Relaxed structures from a DFT study of these cases:
- the sublimation Cu4(O2CCF3)4(s) → Cu4(O2CCF3)4(g); molecular crystal, an ordered model of a disordered crystal
- the sublimation 1/4 Cu4(O2CCF3)4(s) → CuC2F3O2(g); molecular crystal, an ordered model of a disordered crystal
- solid Cu4(O2CCF3)4; molecular crystal, an ordered model of a disordered crystal
- gaseous Cu4(O2CCF3)4; an ordered model of a disordered crystal
- gaseous CuC2F3O2, the monomer of Cu4(O2CCF3)4; an ordered model of a disordered crystal

They can include metastable forms, forms that only their symmetry keeps from distorting, and reference structures, such as a clean host or a free molecule. Many lattices were held, and may come from another functional.

The crystal (Cu4(O2CCF3)4), relaxed in rev-vdW-DF2 with the lattice free:
{"group": "P2_1/c", "cell": {"a": 9.753, "b": 14.906, "c": 12.079, "beta": 106.8}, "sites": [["C", "4e", 0.0145, 0.199, 0.9642], ["C", "4e", 0.093, 0.2489, 0.3894], ["C", "4e", 0.166, 0.0255, 0.7675], ["C", "4e", 0.1821, 0.0532, 0.6486], ["C", "4e", 0.2978, 0.5738, 0.8462], ["C", "4e", 0.3198, 0.5711, 0.7245], ["C", "4e", 0.4344, 0.6535, 0.3425], ["C", "4e", 0.4905, 0.6511, 0.2352], ["Cu", "4e", 0.0082, 0.0634, 0.119], ["Cu", "4e", 0.2121, 0.6797, 0.4417], ["Cu", "4e", 0.2535, 0.5059, 0.4997], ["Cu", "4e", 0.4674, 0.6197, 0.5713], ["F", "4e", 0.0343, 0.1678, 0.3571], ["F", "4e", 0.0644, 0.0973, 0.5844], ["F", "4e", 0.085, 0.2037, 0.7903], ["F", "4e", 0.1885, 0.6315, 0.8451], ["F", "4e", 0.1975, 0.5228, 0.0908], ["F", "4e", 0.2334, 0.2376, 0.4467], ["F", "4e", 0.2637, 0.0082, 0.378], ["F", "4e", 0.2971, 0.1064, 0.6578], ["F", "4e", 0.3752, 0.1849, 0.2414], ["F", "4e", 0.4049, 0.6961, 0.1445], ["F", "4e", 0.4166, 0.6031, 0.9267], ["F", "4e", 0.4941, 0.5636, 0.2016], ["O", "4e", 0.0435, 0.5037, 0.2639], ["O", "4e", 0.0838, 0.1332, 0.0207], ["O", "4e", 0.1091, 0.7259, 0.5394], ["O", "4e", 0.2343, 0.5209, 0.6506], ["O", "4e", 0.2759, 0.0311, 0.855], ["O", "4e", 0.306, 0.6775, 0.3254], ["O", "4e", 0.4195, 0.6189, 0.7101], ["O", "4e", 0.4764, 0.1272, 0.064]]}

A free molecule (8 C, 4 Cu, 12 F and 8 O atoms), relaxed in rev-vdW-DF2:
32
pbc="F F F"
F 2.51 3.848 1.722
F 4.121 2.475 1.134
F 3.486 4.064 -0.239
F -4.405 0.638 -2.982
F -4.453 -1.21 -1.801
F -3.043 -1.019 -3.477
F -2.13 -3.737 -2.103
F -0.238 -4.85 -2.279
F -0.674 -3.201 -3.657
F 2.587 1.34 3.658
F 1.678 -0.046 5.106
F 0.672 1.839 4.62
O 0.98 2.852 -0.423
O 2.218 0.996 0.05
O -1.931 1.233 -2.003
O 0.261 -1.538 -1.832
O -2.359 -0.359 -0.428
O -0.132 -3.056 -0.177
O -0.126 0.856 2.278
O 1.026 -1.064 2.707
C 1.986 2.24 0.045
C -2.549 0.233 -1.53
C -0.155 -2.642 -1.374
C 0.688 0.136 2.928
C 3.053 3.163 0.683
C -3.644 -0.351 -2.455
C -0.804 -3.621 -2.383
C 1.407 0.827 4.111
Cu -0.455 1.944 -1.147
Cu 1.059 -0.237 -0.75
Cu -1.061 0.211 0.792
Cu 0.427 -1.964 1.206

A free molecule (8 C, 4 Cu, 12 F and 8 O atoms), relaxed in rev-vdW-DF2:
32
pbc="F F F"
F 2.549 4.275 1.106
F 3.645 2.468 1.692
F 4.018 3.391 -0.271
F -3.45 -0.333 -3.696
F -4.825 0.359 -2.124
F -3.976 -1.668 -2.038
F -1.723 -4.476 -1.73
F 0.152 -4.407 -2.875
F -1.475 -2.997 -3.329
F 1.481 2.277 3.92
F 2.737 0.507 4.234
F 0.76 0.632 5.191
O 0.982 2.836 -0.502
O 2.211 0.981 -0.006
O -1.917 1.159 -2.063
O 0.216 -1.572 -1.825
O -2.344 -0.352 -0.409
O -0.16 -3.037 -0.118
O -0.05 0.936 2.215
O 1.127 -0.966 2.659
C 1.972 2.225 -0.005
C -2.536 0.186 -1.539
C -0.212 -2.654 -1.323
C 0.792 0.239 2.855
C 3.058 3.109 0.655
C -3.709 -0.386 -2.372
C -0.841 -3.65 -2.328
C 1.467 0.933 4.064
Cu -0.444 1.909 -1.231
Cu 1.056 -0.257 -0.797
Cu -1.03 0.251 0.777
Cu 0.468 -1.915 1.213

A free molecule (2 C, 1 Cu, 3 F and 2 O atoms), relaxed in rev-vdW-DF2:
8
pbc="F F F"
O 0.114 -1.595 0.008
F -1.311 1.409 -0.383
F -1.462 0.095 1.367
F 0.195 1.525 1.22
Cu 1.653 -1.84 -1.421
O 1.125 0.096 -1.065
C 0.278 -0.366 -0.235
C -0.593 0.674 0.509

A free molecule (2 C, 1 Cu, 3 F and 2 O atoms), relaxed in rev-vdW-DF2:
8
pbc="F F F"
O 0.151 1.536 0.411
F -1.461 -1.276 0.2
F -1.46 0.285 -1.344
F 0.001 -1.346 -1.444
Cu 1.849 1.395 1.667
O 1.257 -0.369 0.836
C 0.325 0.292 0.275
C -0.663 -0.515 -0.601
